Formula; Space group; Case; Method; Remark; Result
triclinic FeGe₁₁N₁₂O₆; P1; -; HSE06; -; "calculated largest Eg near the Fermi energy 2.073 eV; calculated gap between the highest occupied and lowest unoccupied levels 1.242 eV; highest spin moment of any atom 3.694 Bohr magnetons"
monoclinic CaFeSbO₅; C2/c; -; DSH; -; "calculated largest Eg near the Fermi energy 5.745 eV; calculated gap between the highest occupied and lowest unoccupied levels 5.745 eV; highest spin moment of any atom 4.210 Bohr magnetons"
rhombohedral Ga₄Al₃P₃As₄; R3m; neutral point defect Pᵢ, 42-atom cell; HSE06; doubtful; "calculated largest Eg near the Fermi energy 0.845 eV; total spin moment ms of the cell 0.000 Bohr magnetons; highest spin moment of any atom 0.000 Bohr magnetons"
Sb₆S₄Se₂Te₃; -; neutral point defect Sb(S) (site 3 of 4) in a sheet, 30-atom cell; HSE06; -; "calculated largest Eg near the Fermi energy 0.836 eV; calculated gap between the highest occupied and lowest unoccupied levels 0.000 eV"